| Compound | System | Theory | Remark | Net s spin on the atom (in its PAW sphere) [electrons] | Net p spin on the atom (in its PAW sphere) [electrons] | Net d spin on the atom (in its PAW sphere) [electrons] |
|---|---|---|---|---|---|---|
| a-InGaZnO4 at a low density of 5.24 g/cm³ | Zn atom (neighbours O at 1.97, 1.99, 2.02 and 2.09 Å; nearest metal Ga at 2.92 Å; 3.9 Å from the defect) at an O vacancy (charge +1; the missing O was bonded to 1 In, 1 Ga and 1 Zn; nearest metals Ga at 1.6 Å, Zn at 2.4 Å, In at 3.3 Å, Zn at 3.3 Å and Zn at 3.4 Å) | HSE06 on r2SCAN geometries | a learned potential made the glass; this form is never the stable one in HSE06 | 0.004 | 0.000 | 0.002 |